First-principles data

At the r2SCAN level, jalpaite Ag3CuS2 shows a calculated density of 6.82 g/cm3. In experiments on it, the density is 6.93 g/cm³ (jalpaite).
According to r2SCAN, LaPdCuAl in R3m, rhombohedral has a main component V_zz of the EFG tensor at La of -10.7 ×10²¹ V/m², an asymmetry parameter of the electric field gradient at La of 0.00, an absolute value of the nuclear quadrupole coupling constant of lanthanum of 53.3 MHz, a highest nuclear quadrupole resonance frequency of lanthanum of 11.4 MHz, a main component V_zz of the EFG tensor at Pd of 13.4 ×10²¹ V/m² and an asymmetry parameter of the electric field gradient at Pd of 0.00.
At the r2SCAN level, Sc4RhAgGa2 in R-3m, rhombohedral (remark: metallic, and in good metals electrons carry most of the heat) shows a ratio of bulk to shear moduli (K/G) of 2.82, a longitudinal sound velocity of 4.98 km/s, a transverse elastic wave velocity v_t of 2.44 km/s, an average elastic wave velocity v_m of 2.75 km/s, a T_D of 309 K and a minimum lattice contribution to the thermal conductivity of 0.78 W m-1 K-1.
At the r2SCAN level, LiBaGdS3 in Cmcm shows a valence-band separation E_v1 − E_v2 within the VBM spin channel of 0.00 eV.
At the r2SCAN level, YTaSi in I4/mmm shows a ΔE_f of -0.64 eV atom⁻¹.
At the r2SCAN+rVV10 level, Sr2GaAlTe5 in Cmc21 shows a main component V_zz of the EFG tensor at Ga of 2.71 ×10²¹ V/m², an asymmetry parameter of the electric field gradient at Ga of 0.68, an absolute value of the nuclear quadrupole coupling constant of gallium of 11.2 MHz, a highest nuclear quadrupole resonance frequency of gallium of 6.03 MHz, a main component V_zz of the EFG tensor at Al of 0.55 ×10²¹ V/m² and an asymmetry parameter of the electric field gradient at Al of 0.75.
At the r2SCAN level, YbNiCu4 in F-43m, cubic shows a N(E_F) with SOC of 1.12 per eV per atom.
At the r2SCAN level, Ba2CaPd4Sn3 in P-4m2, tetragonal shows a volume of 25.2 Å³/atom.
At the r2SCAN level, Zr2S3 in C2/m, monoclinic shows a Zr 4d projected DOS at the Fermi level (states/eV per Zr atom) of 0.94 and a S 3p projected DOS at the Fermi level (states/eV per S atom) of 0.11.
At the r2SCAN+rVV10 level, C11H16O3 in C2221, orthorhombic shows a minimum C–H interatomic distance of 1.09 Å and a minimum C–O interatomic distance of 1.21 Å.
At the r2SCAN + SOC level, Tl2Ag2PdO6 in C2/m, monoclinic shows a spin splitting ΔE_VB of 0.00 meV, a coefficient α of the SOC-induced valence-band spin splitting of 0.00 eV Å, a spin-orbit-induced spin splitting in the conduction band of 0.00 meV and a conduction band spin splitting parameter α_c of 0.00 eV Å.
At the r2SCAN+U level, vanadium(III) phosphate in P63mc, hexagonal shows a minimum P–O interatomic distance of 1.52 Å and a minimum V–O interatomic distance of 1.87 Å.